gas-phase oxidative addition MoHCp(CO)2 + CH4 → MoH2(CH3)Cp(CO)2 / r²SCAN-D4//ωB97X-D3(BJ) (remark: the same calculation in ωB97M-V missed its lab check on activation energies) / enthalpy barrier at 298 K with respect to the free reactants on the singlet potential energy surface: -0.9 kJ mol⁻¹
gas-phase abstraction Pt(CH3)2(cod) + O → Pt(cyclo[CH2CH2CHCHCH2CHCHCH])(CH3)2 + OH, cod: 1,5-cyclooctadiene / PBE0-D3(BJ)//ωB97X-D3(BJ) (remark: the same calculation in ωB97M-V missed its lab check on activation energies) / transition-state enthalpy relative to the separated reactants at 298 K for the triplet pathway: -41.9 kJ mol⁻¹
reaction of Ga(C₂H₅)₃ with PH₃ to form Ga(C₂H₅)₂(PH₂) and C₂H₆ in the gas phase / r²SCAN-D4//ωB97X-D3(BJ) (remark: the same calculation in ωB97M-V missed its lab check on activation energies) / enthalpy barrier at 298 K with respect to the free reactants on the singlet potential energy surface: 70.0 kJ mol⁻¹
the gas-phase protolysis SiBr4 + CH3SH → SiBr3SCH3 + HBr / PW6B95-D3(BJ)//ωB97X-D3(BJ) (remark: the same calculation in ωB97M-V missed its lab check on activation energies; part of the path wasn't followed, so the barrier may be higher) / enthalpy barrier at 298 K with respect to the free reactants on the singlet potential energy surface: 101.0 kJ mol⁻¹
silylation channel of the gas-phase WBr₅ + SiHCl₃ reaction leading to W(SiCl₃)Br₄ + HBr / PW6B95-D3(BJ)//ωB97X-D3(BJ) (remark: not checked against measurements; strong spin-orbit coupling is left out) / ΔH‡(298 K) relative to separated reactants on the doublet surface: 109.2 kJ mol⁻¹
oxidative addition reaction MoI₄ + CH₃OH → MoH(CH₃O)I₄ in the gas phase / PW6B95-D3(BJ)//ωB97X-D3(BJ) (remark: the same calculation in ωB97M-V missed its lab check on activation energies; spin-contaminated) / enthalpy barrier at 298 K with respect to the free reactants on the singlet potential energy surface: 175.7 kJ mol⁻¹
gas-phase protolysis Ti(N(CH3)2)2Cl2 + N2H4 → Ti(N(CH3)2)(NH2NH)Cl2 + HN(CH3)2 / r²SCAN-D4//ωB97X-D3(BJ) (remark: the same calculation in ωB97M-V missed its lab check on activation energies) / enthalpy barrier at 298 K with respect to the free reactants on the singlet potential energy surface: 12.0 kJ mol⁻¹
the gas-phase abstraction Al(CH3)2Cl + F → Al(CH2)(CH3)Cl + HF / PBE0-D3(BJ)//ωB97X-D3(BJ) (remark: the same calculation in ωB97M-V missed its lab check on activation energies; the saddle lies below the separated products) / ΔH‡(298 K) relative to separated reactants on the doublet surface: -185.7 kJ mol⁻¹
gas-phase abstraction reaction of Br atoms with RhH(CO)₄ to give Rh(CO)₄ and HBr / r²SCAN-D4//ωB97X-D3(BJ) (remark: the same calculation in ωB97M-V missed its lab check on activation energies) / ΔH‡(298 K) relative to separated reactants on the doublet surface: -49.6 kJ mol⁻¹
gas-phase reaction MoH2Cp2 + SiH(OSiH3)3 → MoH(Si(OSiH3)3)Cp2 + H2, second reactant: a molecular model of a hydride; surface modeled: silica / r²SCAN-D4//ωB97X-D3(BJ) (remark: not checked against measurements) / enthalpy barrier at 298 K with respect to the free reactants on the singlet potential energy surface: 167.4 kJ mol⁻¹
gas-phase silylation MoH2Cp2 + Si2Cl6 → MoH(SiCl3)Cp2 + SiHCl3 / PW6B95-D3(BJ)//ωB97X-D3(BJ) (remark: not checked against measurements; part of the path wasn't followed, so the barrier may be higher) / enthalpy barrier at 298 K with respect to the free reactants on the singlet potential energy surface: 58.8 kJ mol⁻¹
oxidative addition reaction RhCl₃ + PH₃ → RhH(PH₂)Cl₃ in the gas phase / PW6B95-D3(BJ)//ωB97X-D3(BJ) (remark: the same calculation in ωB97M-V missed its lab check on activation energies; a ground state's spin is unsure; spin-contaminated; a lower saddle may exist) / enthalpy barrier at 298 K with respect to the free reactants on the singlet potential energy surface: -28.4 kJ mol⁻¹
gas-phase oxidative addition Rh(C2H4)2(acac) + N2H4 → Rh(C2H4)2(acac)(NH2)2, acac: acetylacetonate / r²SCAN-D4//ωB97X-D3(BJ) (remark: the same calculation in ωB97M-V missed its lab check on activation energies; spin-contaminated) / enthalpy barrier at 298 K with respect to the free reactants on the singlet potential energy surface: 149.3 kJ mol⁻¹
reaction of Al(CH₃)(OH)Cl with H₂O to form Al(OH)₂Cl and CH₄ in the gas phase / PW6B95-D3(BJ)//ωB97X-D3(BJ) (remark: the same calculation in ωB97M-V missed its lab check on activation energies) / enthalpy barrier at 298 K with respect to the free reactants on the singlet potential energy surface: -5.4 kJ mol⁻¹
protolysis reaction RuCl₄(g) + CH₃CH(CH₃)OH(g) → Ru(CH₃CH(CH₃)O)Cl₃(g) + HCl(g) / CCSD(T)//ωB97X-D3(BJ) (remark: the same calculation in ωB97M-V missed its lab check on activation energies; the saddle lies below the separated products; a ground state's spin is unsure; its basis overbinds saddles with such heavy atoms, so the barrier is probably too low) / enthalpy barrier at 298 K with respect to the free reactants on the singlet potential energy surface: -6.0 kJ mol⁻¹
silylation channel of the gas-phase WO₂Cl₂ + SiHCl₃ reaction leading to WO₂(SiCl₃)Cl + HCl / PW6B95-D3(BJ)//ωB97X-D3(BJ) (remark: not checked against measurements) / enthalpy barrier at 298 K with respect to the free reactants on the singlet potential energy surface: 175.9 kJ mol⁻¹